First-principles data

At the HSE06 level, oxygen-site nitrogen in cubic Ru4Cu3O12 in Im-3 (sublattice concentration 1/24) shows a density of states within about 0.4 eV of the Fermi energy of 0.240 states/eV per atom.
At the r2SCAN level, hexagonal Ti2PdN (11-20) in P63/mmc (5.9 Å thick film) shows a ⟨d_NN⟩ of 2.151 angstrom, a height difference between the highest and lowest nuclei in the film of 4.380 angstrom and a shortest interatomic contact of 1.914 angstrom.
At the PBEsol level, orthorhombic MgZrRh (001) in Pnma (16.3 Å thick film) shows a workfunction of 3.57 eV.
According to SOGGA, a thin film exposing the (110) face of MgZrZn2 (~12 Å thick, outermost Mg replaced by Hf) has a workfunction of 4.22 eV.
At the HSE06 level, monoclinic Sc2Ga3Al3N8 in Pm shows a calculated largest eigenvalue gap in the neighborhood of the Fermi level of 4.106 eV and a calculated E_LUMO − E_HOMO of 4.106 eV.
According to r2SCAN, a neutral Rb vacancy in RbMnAs in P4/nmm (24-atom cell) has a density of states within about 0.4 eV of the Fermi energy of 0.409 states/eV per atom, a total spin magnetic moment of the cell of 0.000 Bohr magnetons and a highest spin moment of any atom of 3.764 Bohr magnetons.
At the HISS level, tetragonal InAl2NP2 in I-4m2 shows a calculated minimum direct band gap of 1.469 eV and a m_h* (harmonic average over directions) of 0.318 m_e.
At the HSE06 level, barium-site lanthanum in cubic perovskite BaMoO3 in Pm-3m (sublattice concentration 1/8) shows a density of states within about 0.4 eV of the Fermi energy of 0.313 states/eV per atom.
According to HSE06, trigonal Ba2TiMnSe6 (10-10) in P-3m1 (6.0 Å thick film) (remark: not the ground state) has a density of states within about 0.2 eV of the Fermi energy of 0.179 states/eV per atom, an electron spin polarization in an energy window around E_F of 94.71 % and a highest spin moment of any atom of 3.622 Bohr magnetons.
According to r2SCAN+SOC, orthorhombic CaY2Au2CuIn3 (110) in Amm2 (5.4 Å thick film) (remark: doubtful) has a density of states within about 0.2 eV of the Fermi energy of 0.664 states/eV per atom.
At the r2SCAN level, germanium-site aluminum (site 1 of 2) in tetragonal LaGe2TaO8 in I-4 (sublattice concentration 1/4) shows an a of 4.935 angstrom, a length of lattice vector c of 11.08 angstrom, a ⟨d_NN⟩ (dopant site, 4-fold coordination) of 1.794 angstrom and a change in cell volume per atom of -0.570 %.
At the HSE06 level, zinc-site indium in orthorhombic MgZnRhO4 in Imma (sublattice concentration 1/4) shows a density of states within about 0.4 eV of the Fermi energy of 0.062 states/eV per atom, an electron spin polarization in an energy window around E_F of -99.78 %, a total spin magnetic moment of the cell of 3 Bohr magnetons and a highest spin moment of any atom of 0.596 Bohr magnetons.
At the r2SCAN level, tetragonal BaSrPo2 in P4/mmm shows a Debye temperature from elastic constants of 159.6 K.
According to LDA, orthorhombic Sc4PAsBiSb in Imma (remark: doubtful: it includes the strain energy of another functional's geometry) has a heat of formation of -1.16 eV per atom.
According to OFR2, a nanosheet of rhombohedral InS in R-3m (3-layer-thick film) has an ionisation energy of 5.92 eV.
At the GFN1-xTB (tight binding) level, sulfur-site boron in NiAs-type TiS (sublattice concentration 1/18) shows a density of states within about 0.4 eV of the Fermi energy of 3.145 states/eV per atom.